DFT results

* Pb2ZrTiO6 (space group R3m), point defect Au_Zr: r2SCAN Bader charge on Au for defect charge state q = +1 1.70 e, Bader charge on Au for defect charge state q = -3 0.41 e
* BiSbTe3 (space group P2/m), point defect Au_i, alloy with ordered site occupancies: r²SCAN+rVV10 Bader charge on Au for defect charge state q = +1 -0.29 e
* InAlP2 (space group P-4m2), Au on In's site: r2SCAN (remark: this charge state isn't settled) Bader charge on Au for defect charge state q = 0 -0.12 e